Computed values

surface reaction CCHCH(O)CH2CC(ads) + O(ads) → CCCH2CH(O)CC(ads) + OH(ads) on W(110) by RPBE//rev-vdW-DF2 -> activation barrier with respect to the separately adsorbed reactants 1.91 eV
dissociative electron attachment to gas-phase POBr3 yielding POBr2⁻ + Br by CCSD(T)//ωB97X-D3(BJ) (remark: not checked against measurements) -> minimum energy thermochemically required for the reaction at 0 K -1.01 eV
Si(111), with one H on each top Si atom, then modified (added HCl: 5.2 per nm²), recoil ejection of Cl from the surface, kick along the outward normal to the Cl atom, which has 1 Cl-Si bond to the surface and is outermost, 1.15 nm² cell at 0 K by r²SCAN -> chlorine–silicon bond length to the surface before the kick 2.04 angstrom, Bader partial charge on the recoil chlorine atom before it is kicked -0.73 e
fluorinated monoclinic HfO2(001), with 7.6 bridging F per nm², recoil ejection of HfF from the surface, kick along the outward normal to the group HfF as a whole with ligands that it shared with its neighbours, which has 4 Hf-O, 1 Hf-F and 1 F-Hf bonds to the surface and whose Hf lies 1.13 Å below the highest atom, 1.06 nm² cell at 0 K by r²SCAN (remark: not checked against measurements) -> energy required to fully detach neutral HfF without re-optimisation of either fragment 20.68 eV
AlAs [F-43m], antiphase boundary on (110), after sliding sideways from the ideal structure, under 2% tensile biaxial strain in the plane, repeated every 30 Å by TASK on r2SCAN geometries (remark: not checked against measurements) -> calculated narrowing of the energy gap Eg 0.683 eV, valence band maximum relative to that of the perfect crystal 0.579 eV, E_CBM − E_CBM(perfect crystal) -0.104 eV
Σ = 13 (320)[001] symmetrical tilt grain boundary decorated with carbon in face-centred cubic Cu, interstitial dopant, areal concentration 1.45×10¹⁸ m⁻² by r2SCAN + Landauer transport (remark: this method missed its lab check on pure metals' clean boundaries; may not be converged) -> increase in resistance-area product over the clean boundary 0.184 fΩ m², RA 0.301 fΩ m², mean electron reflectivity 26.0 %, Landauer conductance per unit cross-sectional area 0.8629 ×10¹⁵ S/m²
interstitial H near the interface of Al2O3 on As-terminated In0.5Ga0.5As(001), Al2O3/In0.5Ga0.5As(001) interface 2, lower As-terminated In0.5Ga0.5As face, 1.6 Å away on the In0.5Ga0.5As side, coordinated by 1 As (q = +1) or 1 As (q = -1) by TASK (remark: one site in one model; shallow levels aren't counted) -> stable defect charge at EF − EV = 0, with EV that of In0.5Ga0.5As 1 e, q(EF = E_CBM), In0.5Ga0.5As -1 e
hydroxylated monoclinic ZrO2(-111) with 4.5 bridging OH nm⁻², reaction Ru(EtCp)2 → Ru(EtCp)* + EtCp* (Ru(EtCp)2 = bis(ethylcyclopentadienyl)ruthenium), cell footprint 1.33 nm², gas pressure set to 10 Pa by transition-state theory on r2SCAN+rVV10 (remark: this method missed its lab check on sticking probabilities; the saddle may be that of another motion; with estimated vibrations) -> log10 of the attempt frequency for reaction from the adsorbed state in s⁻¹ at 250 °C 12.0, log10 of the forward rate constant from the adsorbed state (s⁻¹) at 250 °C -11.0
Al1 Ru1 [Pm-3m], isolated [110] nanowire with a diameter of 0.98 nm, made, 24 atoms/cell, cell formula Al12Ru12 by RPBE on rescaled r2SCAN geometries -> density of states at the Fermi level 0.794 states/(eV atom)
amorphous Ga2O3, Ga atom (bonded to 6 O; to 5 O without the defect; 3.75 Å from the defect) at an O vacancy holding one H (charge -1; as H on metal; the missing O was bonded to 3 Ga; nearest metals Ga at 1.7 Å, Ga at 1.9 Å, Ga at 2.2 Å, Ga at 2.7 Å and Ga at 3.2 Å) by r²SCAN (remark: not checked against measurements; a learned potential made the glass; metals trap two of the electrons, and in HSE06 such forms are almost never as stable as charge +1; without the cell's charged background, about 0.2 eV higher per unit of positive charge; with the core hole its sign may differ) -> Ga 1s XPS binding energy shift (initial-state approximation) referenced to the mean of all Ga sites in the defect-free film -0.03 eV, initial-state Ga 1s core-level shift (CLS) from the same atom's binding energy in the pristine structure 0.09 eV
Si27C18O45H54 model of organosilicate glass (SiCOH) with a methyl-to-silicon ratio of 2:3, reaction Si-O + H2S → Si-SH + H-O of one molecule with one Si-O bond, single site chosen for low product energy, bond length: 1.64 Å, attacked Si coordination: 3 O + 1 C, leaving O coordination: 2 Si, bond angle at that O: 134° by r2SCAN on r2SCAN+rVV10 geometries (remark: barely checked against measurements; the glass is a bond-switching model; probably about 0.2 eV too low, to judge by coupled cluster on molecules; includes a lasting rearrangement of the glass) -> relative TS energy ΔETS (w.r.t. the gas-phase reactant and guest-free glass) 2.14 eV
Si2 Zr1 [Cmcm] by optB88-vdW//rev-vdW-DF2 (remark: not checked against measurements) -> ΔGf(200 °C), harmonic approximation -0.570 eV per atom, ΔGf(300 °C), harmonic approximation -0.567 eV per atom, ΔGf(400 °C), harmonic approximation -0.565 eV per atom